Br-passivated 2×1 Si(100) surface with each dimer atom capped by a single Br, one impact of a neutral 50 eV Ar atom, incident at 75° from the normal, on a line that passes 1.68 Å from Br 2.1 Å above the top and 0.29 Å from Br 2.1 Å above the top, slab at 0 K; r2SCAN molecular dynamics (remark: one trajectory, not a mean); residual kinetic energy of the retained atoms when the run ends at 188 fs: 0.92 eV; final potential energy gain after 188 fs: 1.43 eV; energy transferred to the surrounding solid, modelled by damping, over the full 188 fs trajectory: 0.25 eV
amorphous SiO2 with 4.1 OH per nm², carrying the product of O-H* + MoOF4 → O-MoOF3* + HF, reaction MoOF3* + H2 → MoHOF2* + HF, 1.45 nm² cell; optB88-vdW//r2SCAN+rVV10 (remark: not checked against measurements; one patch of a glass that a learned potential made; the slab has a lower form); E_a from the adsorbed state: 1.83 eV; TS energy relative to separated reactants: 1.68 eV; energy of the adsorbed products relative to the separated reactants: 1.29 eV; net reaction energy with reactants and products at infinite separation: 1.38 eV; desorption energy of the gaseous by-product: 0.09 eV
As dangling bond (backed by two Ga and one As) near the interface of Al2O3 on As-terminated GaAs(001), 1.2 Å into the GaAs from interface 1, the upper As-terminated (001) face of GaAs against Al2O3, total charge 0, reaction: As• + H2 → As-H + H; r2SCAN + harmonic transition-state theory (remark: one path at one site in one model; a route with other bond changes is lower; the released atom ends up bonded, not free; only H's modes are counted; no tunnelling; not checked against measurements); KIE (k_H/k_D) of the forward reaction at 125 °C: 3.5; KIE (k_H/k_D) of the forward reaction at 400 °C: 2.5; reverse H/D kinetic isotope effect at 125 °C: 2.3; reverse H/D kinetic isotope effect at 400 °C: 1.8
monoclinic hafnium dioxide, fluorine–vacancy complex (F_O–V_O), charge 0, spin 1/2, on the O site with 4 Hf at a mean 2.20 Å and the O site with 3 Hf at a mean 2.08 Å, about C1 symmetry, nucleus: Hf with 5 O at 2.09 to 2.22 Å and 1 F at 2.21 Å, with the most spin; PBEsol on HSE06 geometries (remark: hardly checked against measurements for such a metal; the orbital term is left out, and may be large; the isotropic part lacks core polarization); isotropic component of the ¹⁷⁷Hf hyperfine tensor: -5.71 MHz; axial hyperfine constant b of hafnium-177 with A∥ = a + 2b: 7.62 MHz